DFT results

Crystal & Space group & System & Theory & Remark & Result \\
\hline
PtCoGeSi & P4mm & (110) surface, 4.6 Å film & LDA & - & work function φ 5.25 eV \\
Li$_2$NbO$_6$Ta & Amm2 & - & HSE06@PBE & - & computed E$_{gap}$ 5.40 eV \\
Ge$_3$O$_8$Si & C2/m & Ga-for-Ge substitution (site 1 of 2), Ga doping level: 16.7% & PBE & - & unit-cell parameter a 8.859 Å; b lattice parameter 5.738 Å; lattice constant c 4.443 Å; average bond length at the dopant site (6 nearest neighbors) 1.973 Å; ΔV/V (per-atom volumes) 1.174 % \\
YBiI6 & R3 & - & GLLB-SC & - & computed lowest direct bandgap 4.559 eV \\
MoO$_9$TeW & P3m1 & - & r2SCAN & doubtful & orientationally averaged effective hole mass (harmonic average) 1.531 m_e \\
Ba$_2$O$_9$SrTi$_3$ & Pm & neutral antisite Ti on the Ba sublattice (site 2 of 2), 30-site supercell & r2SCAN & doubtful: the moment doesn't fit the electron count, so bands are partly filled on this k-mesh & computed largest energy gap near the Fermi level 1.823 eV; computed energy of the lowest unoccupied state relative to the highest occupied state 0.000 eV \\
CdS$_2$Se$_2$Zn$_3$ & P3m1 & - & PBE & - & formation energy -0.70 eV atom⁻¹ \\
BaPb(100) & Cmcm & 10.6 Å thick film & PBEsol & - & density of states N(E) averaged over approximately E$_F$ ± 0.2 eV 0.946 states/eV per atom \\
Al$_2$LaO$_6$Y & R32 & - & PBE & - & ⟨ε$_∞$⟩ 4.455; static refractive index n(0) averaged over directions 2.111; signed birefringence (n$_ε$ − n$_ω$) -0.038 \\
NbPZr(001) & Pnma & 4.1 Å thick film & PBEsol & - & density of states N(E) averaged over approximately E$_F$ ± 0.2 eV 0.807 states/eV per atom \\
GeSe$_6$Sn$_2$ & C2/m & - & rev-vdW-DF2 & - & volume per atom 25.2 Å³/atom \\
O$_4$SnZr & I4$_1$/amd & - & PBE & - & ε(0) 31.9 \\